Simulation summary

Q: What does rMS-RPBEl give for orthorhombic Pt2Ni3TiAl6 (space group Amm2) (uniaxial strain ε = +0.75% along [100]) (remark: doubtful: the average over energy may be far from the value at the Fermi level itself, and can even change the other way)?
A: The near-Fermi-level density of states (DOS, window half-width ≈ 0.4 eV) is 0.453 states/eV per atom.

Q: What does r2SCAN-L give for tetragonal Ba2Au3In4Ga (space group P-4m2) (under biaxial strain of -1% in the (100) plane)?
A: The near-Fermi-level density of states (DOS, window half-width ≈ 0.2 eV) is 0.537 states/eV per atom.

Q: What does HSE06 hybrid DFT give for hexagonal BaGe3O4 (space group P-62c) (under biaxial strain of +1.6% in the (10-10) plane)?
A: The calculated E_gap is 3.17 eV.

Task: estimate the DFT (PBEsol) result for rhombohedral Hf5C4O (space group R-3m).
Answer: near-Fermi-level density of states (DOS, window half-width ≈ 0.2 eV) 0.267 states/eV per atom, G_H 165.0 GPa, E_Hill 401.5 GPa, elastic constant C11 470.5 GPa, elastic constant C12 113.0 GPa and elastic constant C13 132.6 GPa

Q: What does DFT-LDA give for monoclinic Ag2ZnSi2 (space group C2/m)?
A: The near-Fermi-level density of states (DOS, window half-width ≈ 0.2 eV) is 0.316 states/eV per atom, the G_H is 29.60 GPa, the E_Hill is 81.48 GPa, the Poisson's ratio (Hill) is 0.376, the isotropic aggregate V_P is 4.757 km s⁻¹ and the shear sound speed (polycrystalline) is 2.120 km s⁻¹.

Q: What does HSE06 hybrid DFT give for cubic TiAl7 (space group Fm-3m) (under biaxial strain of -1% in the (001) plane)?
A: The calculated E_gap is 0.00 eV.

Q: What does N12 give for tetragonal Mo2CoPt2CuAl2 (space group P-4m2) (at the lattice parameters of Ti2CoPt2CuAl2)?
A: The near-Fermi-level density of states (DOS, window half-width ≈ 0.2 eV) is 1.353 states/eV per atom, the electron spin polarization in an energy window around E_F is -14.65 % and the maximum atom-resolved spin moment is 1.002 μB.

Task: estimate the vdW-DF2 result for orthorhombic ordered Ga0.75Al0.25P0.25As0.75 (space group Pmm2) (remark: doubtful: it includes the strain energy of another functional's geometry).
Answer: enthalpy of formation -0.38 eV/atom